DFT results

Calculations on neutral Sn_i in Ni7Sn8 in P2/m (30-atom cell, Ni-rich) with PET-OMat-S (machine-learned potential) yield an E_f of 2.52 eV.
Calculations on a neutral S vacancy (site 2 of 3) in Al2S3 in C2/m (60-atom cell, Al-rich) with r2SCAN meta-GGA yield an E_f of 1.96 eV.
Calculations on neutral Va_Fe in Fe3Ni in R-3m (32-atom cell, Ni-rich) with MACE-MPA-0 (machine-learned potential) yield an E_f of 1.78 eV.
With r2SCAN meta-GGA, we obtain for neutral Va_Ti in ordered Hf0.5Ti0.5N in P6_3/mmc (32-atom cell, from the pure elements) an E_f of 3.57 eV.
With DFT (PBEsol), we obtain for neutral Va_Zr (15-fold site) in Pd2Zn7Zr3 in C2/m (36-atom cell, from the pure elements) an E_f of 1.60 eV.
Calculations on neutral Ta_i in O6Ta3Ti in R-3 (40-atom cell, from the pure elements) with HSE06 hybrid DFT (remark: doubtful: it includes the strain energy of another functional's geometry) yield an E_f of 3.34 eV.
With DFT-LDA, we obtain for neutral Va_Al (9-fold site) in Al16Rh7Ti6 in Fm-3m (29-atom cell, from the pure elements) (remark: doubtful: it includes the strain energy of another functional's geometry) an E_f of 3.09 eV.
With r2SCAN+D3(BJ), we obtain for neutral Va_Ga (site 5 of 5) in Al2As6Ga5Sb in R3m (42-atom cell, from the pure elements) (remark: doubtful: it includes the strain energy of another functional's geometry) an E_f of 3.84 eV.
With DFT-LDA, we obtain for neutral Va_Mg (site 1 of 2) in Mg2Se3TeZn2 in Cm (32-atom cell, from the pure elements) (remark: doubtful: it includes the strain energy of another functional's geometry) an E_f of 4.45 eV.
Calculations on neutral Al_Cu (next to 4 Al, 2 Cu and 2 V) in Al2Cu5V in Pmmm (32-atom cell, from the pure elements) with PET-OMat-S (machine-learned potential) yield an E_f of 0.04 eV.
Calculations on neutral As_In (site 4 of 7) in As3In7P4 in Cm (42-atom cell, from the pure elements) with WC (remark: doubtful: it includes the strain energy of another functional's geometry) yield an E_f of 1.52 eV.
Calculations on a neutral Sb-on-As antisite (site 1 of 4) in In4Al3As4Sb3 in Imm2 (28-atom cell, from the pure elements) with DFT (PBEsol) yield an E_f of 0.42 eV.
With r2SCAN meta-GGA, we obtain for neutral Te_Nb in NbTe4Zr in C2/m (36-atom cell, from the pure elements) (remark: doubtful: it includes the strain energy of another functional's geometry) an E_f of 2.41 eV.
With r2SCAN meta-GGA, we obtain for a neutral Cl interstitial in BaZnCl4 in Pbcn (24-atom cell, from the pure elements) an E_f of 0.85 eV.
With r2SCAN+SOC, we obtain for a neutral Sn-on-Si antisite (site 2 of 2) in SnGe9Si2 in Cm (36-atom cell, from the pure elements) (remark: doubtful: it includes the strain energy of another functional's geometry) an E_f of 0.29 eV.
Calculations on neutral Va_Mg in Ca6GaMg in I4/mmm (32-atom cell, from the pure elements) with HSE06 hybrid DFT (remark: doubtful: it includes the strain energy of another functional's geometry) yield an E_f of 0.36 eV.
With PET-OMAD-S (machine-learned potential), we obtain for neutral Zr_i in C3Si2Zr in Pmm2 (24-atom cell, from the pure elements) an E_f of 1.22 eV.
Calculations on neutral Va_Sn (next to 1 Ge, 2 Si and 1 Sn) in ordered Sn0.3125Ge0.25Si0.4375 in Pm (32-atom cell, from the pure elements) with r2SCAN meta-GGA yield an E_f of 1.03 eV.
With TM, we obtain for a neutral Si-on-Li antisite in Li2BaSiTe4 in I-42m (32-atom cell, from the pure elements) (remark: doubtful: it includes the strain energy of another functional's geometry) an E_f of 3.60 eV.
Calculations on neutral Va_S in ordered Rb2S0.5Se0.5 in P4/mmm (48-atom cell, from the pure elements) with SOGGA11 (remark: doubtful: it includes the strain energy of another functional's geometry) yield an E_f of 3.57 eV.
Calculations on a neutral H interstitial in ZrTiGe2O8 in Cm (36-atom cell, from the pure elements) with vdW-DF-cx (remark: doubtful: it includes the strain energy of another functional's geometry) yield an E_f of 0.91 eV.
With r2SCAN meta-GGA, we obtain for neutral P_i in ordered GaP0.75Sb0.25 in P3m1 (32-atom cell, from the pure elements) (remark: doubtful) an E_f of 2.76 eV.
Calculations on neutral Si_Ge (site 1 of 7) in Ge7Si4Sn in Pm (24-atom cell, from the pure elements) with SevenNet-0 (machine-learned potential) yield an E_f of 0.04 eV.
With rVV10, we obtain for neutral Va_S (site 1 of 4) in MoNbS2Se2 in Pm (24-atom cell, from the pure elements) an E_f of 3.48 eV.
With DFT (PBEsol), we obtain for neutral Va_Ru in F6GaRu in R-3 (32-atom cell, from the pure elements) an E_f of 1.94 eV.
With r2SCAN+rVV10, we obtain for neutral Va_Cu in quadruple perovskite Cu3Fe4O12Y in Im-3 (40-atom cell, from the pure elements) (remark: doubtful) an E_f of 2.58 eV.
With HSE06 hybrid DFT, we obtain for neutral Va_Rh in CaMg8Rh4 in C2/m (26-atom cell, from the pure elements) (remark: doubtful: it includes the strain energy of another functional's geometry) an E_f of 2.22 eV.
Calculations on neutral Rb_i in rubidium calcium chloride in R3c (30-atom cell, from the pure elements) with PET-OMat-S (machine-learned potential) yield an E_f of 0.69 eV.
Calculations on neutral Cu_La in Cu2GaLaSn in P4/nmm (30-atom cell, from the pure elements) with DFT (PBEsol) yield an E_f of 3.99 eV.
Calculations on neutral Va_Ta in Li2O3Ta in C2/m (36-atom cell, from the pure elements) with MACE-MPA-0 (machine-learned potential) yield an E_f of -2.93 eV.
With r2SCAN meta-GGA, we obtain for neutral Zn_Y (14-fold site) in BiY5Zn2 in I4/mcm (32-atom cell, from the pure elements) an E_f of 0.39 eV.
With PET-OMAD-S (machine-learned potential), we obtain for a neutral Ta vacancy in TiTaGe in P31m (27-atom cell, from the pure elements) an E_f of 2.67 eV.